Computed values

wurtzite gallium nitride, nearest-neighbor Li_Ga–Si_Ga pair, charge +1, spin 1, about C1 symmetry, nucleus: Ga with 4 N at 1.92 to 1.95 Å, 1.95 Å from the atom with the most spin by HSE06 → ⁶⁹Ga quadrupole coupling constant 13.7 MHz, ηQ 0.54, Voronoi spin population of the atom -0.006 electrons, s-orbital spin population in the atom's PAW sphere -0.006 electrons, atomic p spin population ρp (PAW sphere) -0.010 electrons, d-projected spin magnetization within the atom's PAW sphere 0.009 electrons